Simulation summary

Calculations on Be_Al-Ti_Al in wurtzite aluminum nitride (space group P6_3mc) (charge-state-specific ground-state geometry) with DFT-HSE06 (remark: not checked against measurements) yield a (0/−1) defect level above the top of the valence band of 4.05 eV, a d(E_T − E_V)/dp, 0/-1 level of 15 meV/GPa and a pressure coefficient of the (0/-1) transition level relative to the conduction band, as depth below the CBM of 28 meV/GPa. Calculations on Mg on Al's site in theta-Al2O3 (space group C2/m) (on the Al site with 6 O neighbours at a mean 1.93 Å, net spin 2 μB at charge +1 and 1 μB at charge 0) with DD-r2SCAN yield a (+1/0) defect level above the top of the valence band of 1.38 eV and a (+1/0) defect level below the bottom of the conduction band of 7.27 eV. With DD-r2SCAN, we obtain for Mg_Si-Si_N in beta-silicon nitride (at the N site with 3 Si neighbors (average distance 1.73 Å), spin moment 1 μB in the +2 charge state and 0 μB in the +1 charge state, with the +2 charge state in a metastable structure) a (+2/+1) defect level above the top of the valence band of 2.14 eV and a (+2/+1) defect level below the bottom of the conduction band of 4.81 eV. Calculations on F_i in bixbyite lanthanum oxide with r2SCAN with HSE06 band edges (remark: r2SCAN misplaces the host's 4f levels; a lower state may be missing; the guest may have taken a host atom's site; the host's gap may be too narrow; the carriers probably lie mostly on the host's atoms) yield a (+1/−1) defect level above the top of the valence band of 1.03 eV and a (+1/−1) defect level below the bottom of the conduction band of 3.90 eV. With HISS, we obtain for F on O's site next to a vacancy of O in alpha-quartz SiO2 (space group P3221) (net spin 0 μB at charge +3 and 1 μB at charge +2, in a metastable form at charge +3) (remark: one charge is never the lowest (negative U); the pair isn't bound at some charges; an unsure charge correction; this method missed its lab check) a (+3/+2) defect level above the top of the valence band of 1.69 eV and a (+3/+2) defect level below the bottom of the conduction band of 7.29 eV. With DD-RSH-CAM, we obtain for Li_Zr in ordered Hf0.5Zr0.5O2 (space group Cmmm) a (+3/+2) defect level above the top of the valence band of 0.79 eV, a (+3/+2) defect level below the bottom of the conduction band of 5.73 eV, a (+2/+1) defect level above the top of the valence band of 1.80 eV, a (+2/+1) defect level below the bottom of the conduction band of 4.73 eV, a (+1/−3) defect level above the top of the valence band of 2.03 eV and a (+1/−3) defect level below the bottom of the conduction band of 4.50 eV. With DFT-HSE06, we obtain for Ag on Al's site in YAG (Y3Al5O12) (space group Ia-3d) (on the 16a site with 6 O neighbours at a mean 1.92 Å) (remark: less sure for a partly filled d or f shell; the host's gap may be too narrow) a (−1/−2) defect level above the top of the valence band of 3.58 eV and a (−1/−2) defect level below the bottom of the conduction band of 2.71 eV. With DFT-HSE06, we obtain for a vacancy of O in rhombohedral LaAlO3 (space group R-3c) (net spin 1 μB at charge +1 and 0 μB at charge 0) a (+1/0) defect level above the top of the valence band of 3.92 eV and a (+1/0) defect level below the bottom of the conduction band of 1.55 eV. Calculations on Pd_i in α-gallium oxide (space group R-3c) with DFT-HSE06 (remark: a lower state may be missing; less sure for a partly filled d or f shell; the host's gap may be too narrow; this method missed its lab check) yield a (+3/+2) defect level above the top of the valence band of 1.96 eV, a (+3/+2) defect level below the bottom of the conduction band of 2.68 eV, a (+2/+1) defect level above the top of the valence band of 3.31 eV, a (+2/+1) defect level below the bottom of the conduction band of 1.33 eV, a (+1/0) defect level above the top of the valence band of 3.67 eV and a (+1/0) defect level below the bottom of the conduction band of 0.97 eV. With DFT-r2SCAN, we obtain for Mg_Si-C_i in 4H-silicon carbide (space group P6_3mc) (at the k site of Si, total magnetic moment 0 μ_B for q = 0 and 1 μ_B for q = -1) (remark: this method missed its lab check) a (0/−1) defect level above the top of the valence band of 1.52 eV and a (0/−1) defect level below the bottom of the conduction band of 1.09 eV.